r²SCAN+rVV10 with HSE06 band edges run on La3ZnGaSe7 (space group P63), N on Se's site, site 2b at 1/3 2/3 0.21 finished: transition level above valence band (0/-1) = 0.03 eV, transition level below conduction band (0/-1) = 2.42 eV
r²SCAN with HSE06 band edges run on sodalite-type Mg4P6N12S, native magnesium interstitial (Mg_i), in the growth regime where the defect forms most readily (remark: further charges may be stable) finished: formation energy with Fermi level at valence band top (charge +2) = -3.36 eV, formation energy with Fermi level at valence band top (charge +1) = 1.24 eV, formation energy with Fermi level at valence band top (charge 0) = 6.30 eV
HSE06 run on t-ZrO2, substitutional gadolinium impurity at the zirconium site (Gd_Zr) (remark: 4f levels left out) finished: transition level above valence band (+1/-1) = 1.22 eV, transition level below conduction band (+1/-1) = 4.50 eV
HSE06 run on orthorhombic Ge2ON2 (space group Cmc21, No. 36), (110) surface, outermost layer GeN, subsurface O, from the bulk band edges finished: ionization energy = 7.91 eV